Computed values

- Mo3Ge4Si2 [C222]: DFT-PBEsol lowest optical phonon at the zone centre (negative if imaginary) 132.3 cm⁻¹